First-principles data

pristine wurtzite ZnO(10-10), F atom (bonded to 2 Zn of the surface) of reacted NF3 (split into FN (on O) and 2 × F (on Zn)), coverage 0.75 × 10¹⁴ cm⁻² by r2SCAN+rVV10 (remark: other products may be lower) => min. F-Zn bond length (to surface) 1.90 Å, longest F–Zn bond length to the surface 2.10 Å, z − z(top heavy atom of the adsorbate-free surface) 1.4 Å
La on Ni's site in amorphous Ni50Zr50, mean over sites by r²SCAN (remark: not checked against measurements; a learned potential made the glass; only 1 site gave a value; sites were chosen for an easy hop of the host's atom) => jump barrier into an adjacent nickel vacancy 0.16 eV
amorphous In-Ga-Zn oxide (In:Ga:Zn = 2:1:3), O atom (bonded to 2 In and 2 Ga; 3.21 Å from the defect) at an O vacancy (charge 0; the missing O was bonded to 1 In and 3 Zn; nearest metals In at 1.4 Å, Zn at 1.9 Å, Zn at 2.0 Å, Zn at 2.2 Å and Zn at 3.2 Å) by HSE06 on r2SCAN geometries (remark: such values missed their lab check; a learned potential made the glass) => C_Q(¹⁷O) -3.62 MHz
CHCC* dissociation to CCC* + H* on the RuAl(110) surface exposing both Al and Ru by r2SCAN+rVV10//rev-vdW-DF2 (remark: the same calculation in rev-vdW-DF2 missed its lab check; the slab's lower magnetic state isn't used) => barrier height from the adsorbed reactant to the transition state 0.89 eV
amorphous gallium zinc oxide with an atomic Ga:Zn ratio of 1:5, H atom (neighbours Zn at 1.61 Å (which has 3 O), Zn at 1.64 Å (3 O); nearest O at 2.53 and 2.78 Å) at an O vacancy holding two H (charge 0; as two H on metals; the missing O was bonded to 4 Zn; nearest metals Zn at 1.6 Å, Zn at 2.1 Å, Zn at 2.1 Å, Zn at 2.7 Å and Zn at 3.5 Å) by LAK on r2SCAN geometries (remark: such values missed their lab check, which had only other elements; a learned potential made the glass; includes a lasting rearrangement of the glass) => nuclear quadrupole coupling constant C_Q of ²H 0.089 MHz, asymmetry parameter of the nuclear quadrupole interaction 0.24
SiC (F-43m, no. 216), O_C at the C core of the 90° Shockley partial dislocation, Burgers vector 1/6⟨112⟩, line along ⟨110⟩, glide plane (111), core structure: glide set, with the double-period reconstruction, one defect per 12.3 Å of line by HSE06 on r2SCAN geometries (remark: the same calculation in r2SCAN missed its lab check in Si) => defect–dislocation interaction energy, attraction counted as positive, Fermi energy 0.55 eV above the valence band edge 0.62 eV, defect–dislocation interaction energy, attraction counted as positive, Fermi energy 2.23 eV above the valence band edge 3.59 eV
m-ZrO<sub>2</sub>, nitrogen–titanium complex (N<sub>O</sub>–Ti<sub>Zr</sub>), charge -1, on the O site with 4 Zr at 2.15 to 2.27 Å, atom: Zr with 6 O at 2.06 to 2.28 Å and 1 N at 2.17 Å, 2.2 Å from the defect by r2SCAN ΔSCF (remark: such values missed their lab check, which had only other elements) => change in zirconium 3d binding energy from its perfect-crystal value -0.61 eV, initial-state contribution to the Zr 3d core-level shift relative to the perfect crystal -0.46 eV, final-state relaxation contribution to the Zr 3d BE shift from the perfect-lattice value -0.15 eV
Ni<sub>2</sub>Si (Pnma, no. 62), Ni randomly substituted for Si, defect concentration 12.0 per 100 sites overall, 36% on the Si sublattice, FM starting configuration, frozen lattice, orientationally averaged, 1/ρ = 1/ρ_↑ + 1/ρ_↓ by r2SCAN + Kubo-Greenwood on PBEsol geometries (remark: spin mixing could raise it; a cell changed shape, which a film might not allow; this functional tends to overestimate metals' moments) => electrical resistivity in the T → 0 limit 63.5 μΩ-cm, residual resistivity per unit defect concentration 5.3 μΩ cm per % of sites
GaN(0001) with NH<sub>3</sub> on one quarter of the topmost Ga atoms and NH<sub>2</sub> on all the others, band of the Ga-N stretch of NH2 bonded to Ga (mixed with the torsion of NH2 bonded to Ga; 11 modes per cell), 1.0 nm² surface cell by r2SCAN+rVV10 (remark: not checked against measurements; the slab has an unscreened polarization field) => I<sub>IR</sub> per cell (E ⊥ surface) 98 km/mol
C on Si's site with added H near the interface of nitrided SiO2 on 4H-SiC(11-20), 6.8 Å into the 4H-SiC from interface 1 by HSE06 (remark: one site in one model) => net spin magnetic moment in charge state -1 0.00 Bohr magnetons
hydroxyl-covered α-Al<sub>2</sub>O<sub>3</sub>(1-102) bearing 4.1 bridging and 4.1 terminal OH per nm², C atom (bonded to 3 H and C; 1.6 Å above the adsorbate-free surface's top heavy atom) of intact adsorbed acetylacetone (enol), coverage 0.82 × 10¹⁴ cm⁻² by r2SCAN ΔSCF on r2SCAN+rVV10 geometries (remark: at best metastable, as a reacted form is lower) => C 1s core ionization energy (relative to the vacuum level of the surface with no adsorbate, calibrated using one experimental peak) 290.17 eV
reaction Al(CH3)3* → Al(CH3)2* + CH3* on Al/Ni-terminated NiAl(110) precovered with 2.4 dmap per nm², 1.64 nm² cell, dmap: 1-dimethylamino-2-propoxide by r2SCAN+rVV10//rev-vdW-DF2 (remark: the same calculation in rev-vdW-DF2 missed its lab check on clean surfaces' barriers; the layer has a lower arrangement that the search missed; the saddle has no imaginary mode on a rigid slab; any barrier to entering the layer is left out) => E<sub>TS</sub> relative to the gas-phase reactant -0.35 eV
BaTiO<sub>3</sub> (perovskite, 8 f.u. cell, 1 Bi in place of Ba, 1 Sc in place of Ti), single quasirandom supercell, lattice fixed at its zero-stress parameters, R3m phase, a ≤ b ≤ c in pseudocubic notation, single-domain state at 0 K by GGA-PBEsol (remark: the same calculation in r2SCAN+rVV10 missed its lab check; the cell is polar, so this may be a frozen ferroelectric's response) => average static dielectric constant 50.6, a-axis static dielectric constant 50.6, static relative permittivity along the b axis 50.6, static relative permittivity along the c axis 50.6
gaseous GaMe2(PH3), name: dimethyl(phosphine)gallium by G0W0@ωB97X-D3(BJ)//ωB97X-D3(BJ) (remark: not checked against measurements) => binding energy of occupied level 13, counted from the highest, with levels of like energy grouped 21.8 eV, binding energy of occupied level 14, counted from the highest, with levels of like energy grouped 24.7 eV
Fe(C<sub>5</sub>H<sub>11</sub>NO<sub>2</sub>S)(OH)(H<sub>2</sub>O)<sub>4</sub>²⁺ (aq), octahedral, sextet, ligand bound by 1 carboxyl O, protonated at amine N; ligand, in any protonation state: L-methioninate by ωB97M-V/SMD//B3LYP-D4 with no outer waters => orbital energy of the HOMO -8.999 eV, energy of the lowest unoccupied molecular orbital (which may be diffuse) -1.332 eV, ΔG<sub>solv</sub> (implicit solvent) -855.8 kJ/mol, total dipole moment (COM origin) 12.99 D
Zn_3 cluster on monolayer MoSe<sub>2</sub>, most stable horizontal arrangement by r2SCAN+rVV10 => r<sub>min</sub>(Zn-Zn) within the cluster 2.63 Å, min. distance to a surface selenium atom 3.01 Å, Bader net charge on the supported cluster (positive = electron-deficient) 0.29 e, Hirshfeld-partitioned net spin moment on the supported cluster 0.0 Bohr magnetons, cluster adhesion energy referenced to the unrelaxed gas-phase cluster in its supported shape (positive means bound) 0.95 eV
GaP (F-43m, no. 216), cleavage along the (111) plane, complementary Ga- and P-terminated surfaces, initial interplanar distance 2.36 Å at the cleavage plane by r²SCAN => energy per unit area to pull the two half-crystals rigidly apart by 1.4 Å 2.331 J/m2, energy per unit area to pull the two half-crystals rigidly apart by 1.9 Å 2.824 J/m2, energy per unit area to pull the two half-crystals rigidly apart by 2.6 Å 3.138 J/m2, energy per unit area to pull the two half-crystals rigidly apart by 3.6 Å 3.253 J/m2
Si–O bond cleavage in Si(OH)<sub>2</sub>F-OSi(OH)<sub>3</sub> (a cluster model of SiO<sub>2</sub>) by H<sub>3</sub>PO<sub>4</sub> in aqueous solution, 2 additional explicit water molecules, 1 M etchant, associative mechanism by r2SCAN-D4/SMD//B3LYP-D4 (remark: this method missed its lab check) => Gibbs free energy barrier at 25 °C (largest rise from the reactants or any preceding minimum) 50.3 kJ/mol, log10 of the per-bond transition state theory rate in s⁻¹ at 25 °C in 1 M etchant 4.0
amorphous In-Ga-Zn oxide (In:Ga:Zn = 1:1:2), Zn atom (bonded to 4 O; 2.46 Å from the defect) at interstitial H (charge -1; as a hydroxyl; nearest metals Ga at 2.3 Å, Zn at 2.5 Å, Ga at 2.5 Å, Ga at 2.8 Å and Zn at 3.0 Å) by HSE06 on r2SCAN geometries (remark: such values missed their lab check; a learned potential made the glass; metals trap two of the electrons, and in HSE06 such forms are almost never as stable as charge +1; includes a lasting rearrangement of the glass) => ⁶⁷Zn C_Q 9.4 MHz
reaction ZrBr4(g) + 13/3 [Al(CH3)2Cl]2(g) → ZrAl3(s) + 13/3 Al(CH3)Cl2(g) + 4/3 AlBr3(g) + 13 CH3(g) by r2SCAN+rVV10//rev-vdW-DF2 (remark: this method missed its lab check, putting depositions too far uphill) => electronic energy change of the reaction, ΔE 27.68 eV, reaction free energy at 200 °C with each gas at 1 bar 16.90 eV, reaction free energy at 300 °C with each gas at 1 bar 14.97 eV, reaction free energy at 400 °C with each gas at 1 bar 13.05 eV
Al diffusion along the Σ3 (112)[1-10] symmetric tilt grain boundary in fcc Rh by r²SCAN (remark: this method missed its lab check) => E<sub>m</sub> of the substitutional Al–Rh vacancy pair along [1-10] 0.95 eV, E<sub>m</sub> of the substitutional Al–Rh vacancy pair along [11-1] 1.05 eV, aluminum interstitial or interstitialcy migration barrier in the [1-10] direction 1.18 eV, aluminum interstitial or interstitialcy migration barrier in the [11-1] direction 1.79 eV
amorphous In-Ga-Zn-O (In:Ga:Zn = 10:1:1), O atom (bonded to 4 In at 2.11 to 2.27 Å) (the higher in coupling of 2 such), melt-quench model no. 5, without defects by r2SCAN with semicore states (remark: such values missed their lab check; a learned potential made the glass; the sign means little, as η is near 1) => C_Q(¹⁷O) 3.06 MHz
low quartz (SiO<sub>2</sub>), nitrogen–hydrogen complex (N<sub>O</sub>–H<sub>i</sub>), N↑ − N↓ equivalent to 1 μB at q = +1 and 0 μB at q = 0 by HISS (remark: such values missed their lab check) => 0 K emission peak width (FWHM) for capture of a CBM electron by the +1 charge state 0.74 eV
clean C54-TiSi<sub>2</sub>(001), F atom (in F4Ta; bonded to Ta, and to Ti of the surface; one of 2 alike) of reacted TaF5 (split into F4Ta (on Si and Ti) and F (on Ti)), coverage 0.64 × 10¹⁴ cm⁻² by r2SCAN ΔSCF on r2SCAN+rVV10 geometries (remark: not checked against measurements; the thin slab distorts; the surface is metastable, as it has a lower form; other products may be lower) => ΔE<sub>B</sub>(F 1s) + Φ(adsorbate-free surface), relative to the average over 5 F bonded to Ta in gaseous TaF<sub>5</sub> -4.11 eV, initial-state part of the F 1s shift (relative to F bonded to Ta in gaseous TaF5, a mean over 5 such atoms, after adding the adsorbate-free surface's work function) -1.27 eV, final-state (screening) part of the F 1s shift (relative to F bonded to Ta in gaseous TaF5, a mean over 5 such atoms, after adding the adsorbate-free surface's work function) -2.84 eV
α-Ga<sub>2</sub>O<sub>3</sub>, lanthanum-for-gallium substitution, charge q = 0, with off-site relaxation of La, n<sub>def</sub> = 1×10²⁰ cm⁻³, avg. over directions by r2SCAN + T-matrix and Boltzmann transport (remark: this method missed its lab check; the change in the bonds probably reaches beyond the atoms calculated) => κ<sub>lat</sub>(200 K) 20.9 W/m-K, κ<sub>lat</sub>(400 K) 10.1 W/m-K, κ<sub>lat</sub>(600 K) 6.87 W/m-K
amorphous In-Ga-Zn oxide (In:Ga:Zn = 1:3:2), O atom (bonded to 1 In and 2 Ga; 2.52 Å from the defect) at interstitial H (charge -1; as H on metal; nearest metals Zn at 1.8 Å, In at 2.0 Å, Zn at 2.6 Å, Ga at 2.8 Å and Ga at 2.9 Å) by r²SCAN (remark: such values missed their lab check; a learned potential made the glass; usually not the lowest form at this charge) => C_Q(¹⁷O) 4.72 MHz, asymmetry parameter of the nuclear quadrupole interaction 0.12
*HCOOH → *CHOH + *O on C<sub>6</sub>H<sub>6</sub>*-precovered Mo(321), 1.2 C<sub>6</sub>H<sub>6</sub>* nm⁻², supercell area of 1.67 nm² by harmonic transition-state theory on rev-vdW-DF2 (remark: this method missed its lab check on clean surfaces' barriers) => log10 k<sub>fwd</sub> (s⁻¹) at 200 °C 8.1, log10 k<sub>fwd</sub> (s⁻¹) at 300 °C 8.9, log10 k<sub>fwd</sub> (s⁻¹) at 400 °C 9.5, log10 of the reverse rate coefficient in s⁻¹ per surface site at 300 °C, for unit coverages of the reacting species -1.7
wurtzite AlN, beryllium–vacancy complex (Be<sub>Al</sub>–Va<sub>Al</sub>), spin-3/2 center with charge -1, near-Cs symmetry by r2SCAN on HSE06 geometries (remark: a state with opposed spins is lower; the ground state is unsure) => net unpaired spin on all aluminum atoms combined 0.01 electrons, net unpaired spin on all beryllium atoms combined -0.01 electrons, net unpaired spin on all nitrogen atoms combined 3.00 electrons
the reaction SiH3Cl* → SiH3* + Cl* on Co/Si-terminated CoSi(100) precovered with 8.5 Cl per nm², 1.17 nm² cell by harmonic transition-state theory on optB88-vdW//rev-vdW-DF2 (remark: the same calculation in rev-vdW-DF2 missed its lab check on clean surfaces' barriers; the saddle has no imaginary mode on a rigid slab; the layer rearranges into a higher form than its reference, and a lower one may exist) => common logarithm of the reaction probability per surface collision from the gas phase at 300 °C, layer blocking not included -34.1
N(ads) on the (Si,Ti)-terminated (210) face of TiSi, axes b < c < a, 1.0 N atoms/nm², most stable site by rev-vdW-DF2 => height of the nitrogen atom over the uppermost atoms of the pristine surface 0.58 Å, closest nitrogen–silicon contact distance 1.78 Å, closest nitrogen–titanium contact distance 1.91 Å, net Bader charge of N -1.65 e
amorphous InGaZnO4 (cooled at 3 K/ps), O atom (bonded to 2 In, 1 Ga and 1 Zn; 3.94 Å from the defect) at an O vacancy with one H 4.4 Å away (charge +1; as H on metal; the missing O was bonded to 2 Ga and 1 Zn; the metals nearest to the vacant site are Ga at 1.8 Å, Ga at 2.0 Å, Zn at 2.7 Å, Zn at 2.9 Å and Zn at 3.2 Å) by r²SCAN (remark: not checked against measurements; a learned potential made the glass; without the cell's charged background, about 0.2 eV higher per unit of positive charge; with the core hole its sign may differ) => O 1s XPS binding energy shift (initial-state approximation) referenced to the mean of all O sites in the defect-free film 0.07 eV, initial-state O 1s core-level binding energy shift relative to the same atom in the defect-free structure -0.29 eV
HfSiO4 (I41/amd), Co on Hf's site, charge 0, spin 5/2, about Cs symmetry, nucleus: Si with 4 O at 1.58 to 1.66 Å, 3.3 Å from the atom with the most spin by PBEsol on HSE06 geometries => Voronoi spin population of the atom -0.002 electrons